DFT results

formula & symmetry & observed & theory & formation energy [eV/atom] \\
\hline
Ca$_{4}$In$_{2}$O & No. 141 & - & r²SCAN & -1.27 \\
TaMoB & No. 63 & - & r²SCAN & -0.60 \\
Fe2CoZn & P4/mmm & - & r²SCAN & -0.04 \\
PdCu$_{5}$Si$_{2}$ & No. 71 & - & r²SCAN & -0.11 \\
Y3Co3Ni & Cmcm & - & r²SCAN & -0.13 \\
Y5ZnAl4 & P4/mmm & - & r²SCAN & -0.43 \\
La$_{2}$ZrPd$_{9}$ & No. 123 & - & r²SCAN & -0.82 \\
Gd$_{3}$AlVS$_{7}$ & No. 173 & - & r²SCAN & -1.99 \\
K$_{4}$PbO$_{4}$ & No. 2 & - & r²SCAN & -1.41 \\
Y$_{4}$CoTe & No. 62 & - & r²SCAN & -0.54 \\
RbSrScF6 & Imma & - & r²SCAN & -3.95 \\
Sc5Rh4Al & P4/mmm & - & r²SCAN & -0.95 \\
magnesium cobalt diphosphate & No. 2 & - & r2SCAN+U & -2.50 \\
La$_{3}$SnS$_{6}$ & No. 36 & - & r2SCAN+rVV10 & -1.98 \\
Eu2ZnCoO2S2 & P3m1 & - & r²SCAN & -2.00 \\
Ti3Pd12Zn & P4/mmm & - & r²SCAN & -0.60 \\
Ag$_{7}$Hf$_{6}$F$_{31}$ & No. 148 & - & r²SCAN & -3.18 \\
Rb$_{3}$Ce$_{2}$NpS$_{6}$ & No. 12 & - & r2SCAN+rVV10 & -2.06 \\
HgCdGe$_{2}$O$_{6}$ & No. 15 & - & r²SCAN & -1.45 \\
AgAu$_{2}$Cd$_{4}$ & No. 166 & - & r²SCAN & -0.18 \\
Na3TbHo2S6 & C2/m & - & r²SCAN & -2.15 \\
Ti$_{2}$CO & No. 141 & - & r²SCAN & -1.93 \\
CaSiF6·2H2O & P2_1/c & formation enthalpy = -3393 kJ/mol for CaSiF6(H2O)2 (monoclinic, 298.15 K) & r²SCAN & -2.62 \\
Ca$_{3}$Ag$_{2}$Zn$_{4}$ & No. 12 & - & r²SCAN & -0.28 \\